Simulation summary

V6PN2 [P-31m], 67% unlike-species pairs, P-31m ordering
functional: MS2
computed band gap: 0.00 eV

SnHf3O8 [P-4m2]
functional: GLLB-SC
computed band gap: 4.87 eV

wurtzite zinc selenide [P6_3mc], biaxial ε_∥ = +1.5%, (0001) plane
functional: HSE06@PBE
computed band gap: 2.32 eV
experiment: unstrained ZnSe (hexagonal, P63mc): band gap = 2.79 eV

Al4Ag [P-6m2], biaxial ε_∥ = +1%, (11-20) plane
functional: PBEsol
computed band gap: 0.00 eV

Au3Ag2Pt [P4mm]
functional: LDA
computed band gap: 0.00 eV

Ga2PtIrSc4 [R-3m], biaxial ε_∥ = +1.6%, (0001) plane
functional: AM05
computed band gap: 0.00 eV

InMn2NaTe4 [I-42m]
functional: PBEsol+U
computed band gap: 1.61 eV

AgCrHfS4 [P2/m]
functional: PBE
remark: doubtful: the gap is so narrow that the bands may be crossed or inverted
computed band gap: 0.12 eV

GaAlAs2 [P3m1]
functional: PBEsol
computed band gap: 0.52 eV

AuCo3 [Pm-3m], under uniaxial strain of +1.5% in the [111] direction
functional: PBEsol
computed band gap: 0.00 eV

Li4NaF5 [I4/mmm], on the lattice of Li4AgF5
functional: HSE06
computed band gap: 9.09 eV

CuAu-ordered GaInP2
functional: GW (G0W0@PBE)
computed band gap: 1.31 eV
experiment: GaInP2 (phase not stated): band gap = 1.83 eV (p-type layer in tandem cell)